compound & space group & system & theory & result \\
\hline
Sn$_2$Pd$_7$AgAu$_2$ & Cm & - & SCAN+rVV10 & density of states within about 0.4 eV of the Fermi level 0.426 states/eV per atom \\
NiPt$_2$Cu$_3$ & P3m1 & - & HSE06 & density of states within about 0.2 eV of the Fermi level 0.299 states/eV per atom; spin polarisation near the Fermi level -6.12 %; largest spin moment on one atom 1.281 μB \\
Y$_4$CaSrO$_8$ & F$\bar{4}$3m & -1.6% biaxial strain in the (001) plane & r2SCAN & volume 16 Å³ per atom \\
Zn$_2$Au$_2$LaIn & C2/m & - & SevenNet-l3i5 (machine-learned potential) & formation energy -0.5 eV per atom \\
Au$_5$Co & Cmmm & on the lattice of CoPt5 & PBEsol & mean distance to the nearest neighbour 2.690 Å; mean distance from the Au site to its 12 nearest neighbours 2.735 Å \\
Al$_4$Pt$_2$WTi & Pmm2 & -3% biaxial strain in the (001) plane, other dimensions held & PET-MAD-S 1.6 (machine-learned potential) & energy relative to the unstrained cell 35.03 meV/atom; mean in-plane stress, positive in tension -13.23 GPa \\
Al$_2$GeTe & I$\bar{4}$2d & at 4 GPa & PBEsol & volume 25 Å³ per atom \\
AlTi$_7$N$_2$ & Fm$\bar{3}$m & - & r2SCAN & formation energy -0.9 eV per atom \\
Ti2GaN & P63/mmc & +1.5% uniaxial strain along [0001] & HSE06 & density of states within about 0.2 eV of the Fermi level 0.302 states/eV per atom; energy relative to the unstrained cell 2.083 meV/atom; uniaxial stress, positive in tension 3.862 GPa \\
monoclinic ordered Ti2Mo0.5W0.5SeTe5 & Cm & uniaxial [010] strain of -3%, laterally clamped & r2SCAN+rVV10 & mean distance to the nearest neighbour 2.642 Å; shortest distance from Te to its first shell of neighbours 2.718 Å; longest distance from Te to its first shell of neighbours 2.784 Å \\
AlCo$_7$ & Fm$\bar{3}$m & - & revTPSS & theoretical band gap 0.0 eV \\
SnAg & P6$_3$/mmc & - & PET-MAD-S 1.6 (machine-learned potential) & volume 23 Å³ per atom \\